First-principles data

At the HSE06 level, rhombohedral Na$_4$MgInP$_3$O$_{12}$ [R3c, #161] shows a ΔE$_f$ of -2.4 eV atom⁻¹.
According to r²SCAN, AuIrSe4 [P2/m] has a ΔE$_f$ of -0.3 eV atom⁻¹.